Computed values

1. NiC₂N₂SeS (Cm): LDA+U (remark: doubtful) mean electron effective mass 1.21 m_e
2. KNa₄I₅ (R-3m): rMS-RPBEl mean electron effective mass 0.33 m_e
3. LaAlB2O6 (R-3): TM mean electron effective mass 3.48 m_e
4. KTl₂InF₄ (Pm): mBJ mean electron effective mass 1.08 m_e
5. Hg₂Pb₅S₄Se₃ (R3m): BEEF-vdW (remark: doubtful) mean electron effective mass 0.51 m_e
6. Mo₄Se₅Te₃ (P3m1): BEEF-vdW mean electron effective mass 0.74 m_e
7. Au₂CdSiTe₄ (I-42m): HSE06 mean electron effective mass 0.04 m_e
8. K₄AuICl₂ (P2/m): PBEsol mean electron effective mass 0.57 m_e
9. NaAuGeSe₂ (P2/c): r2SCAN mean electron effective mass 0.38 m_e
10. MgHgZnSSe₂ (Cc): r²SCAN+D4 mean electron effective mass 0.15 m_e
11. Ag₃CuS₂ (R-3m): r2SCAN mean electron effective mass 0.40 m_e
12. GaB₄As₅ (Cm): HISS (remark: doubtful) mean electron effective mass 0.28 m_e
13. InZnRhO4 (Imma): PBEsol mean electron effective mass 0.49 m_e
14. Cd₄Sb₃AsBr₄ (Cm): MS1 mean electron effective mass 0.18 m_e
15. Ca5AsP7 (Cm): PBEsol mean electron effective mass 0.46 m_e
16. Li₄AuBr₅ (R3m): r2SCAN mean electron effective mass 0.50 m_e